DFT results

clinoenstatite (MgSiO3) (P21/c) / r2SCAN / per cent change in a-axis length for a unit-cell volume change of 1 per cent: 0.20 / per cent change in b-axis length for a unit-cell volume change of 1 per cent: 0.41 / % change in c per 1% change in cell volume: 0.34
Ba3O7Ta2 (I4/mmm) / r2SCAN / per cent change in a-axis length for a unit-cell volume change of 1 per cent: 0.30 / % change in c per 1% change in cell volume: 0.41
N4Sc4Zr (I4/m) / r2SCAN / per cent change in a-axis length for a unit-cell volume change of 1 per cent: 0.35 / % change in c per 1% change in cell volume: 0.30
InS3Si (P-31m) / r²SCAN+rVV10 / per cent change in a-axis length for a unit-cell volume change of 1 per cent: 0.11 / % change in c per 1% change in cell volume: 0.77
AlInSb2 (R3m) / r²SCAN+rVV10 / per cent change in a-axis length for a unit-cell volume change of 1 per cent: 0.34 / % change in c per 1% change in cell volume: 0.32
BaSnZn (P6_3/mmc) / r2SCAN / per cent change in a-axis length for a unit-cell volume change of 1 per cent: 0.26 / % change in c per 1% change in cell volume: 0.48
C11b molybdenum digermanide / r2SCAN / per cent change in a-axis length for a unit-cell volume change of 1 per cent: 0.34 / % change in c per 1% change in cell volume: 0.33
Mn3Co4Al (I4/mmm) / r2SCAN / per cent change in a-axis length for a unit-cell volume change of 1 per cent: 0.32 / % change in c per 1% change in cell volume: 0.35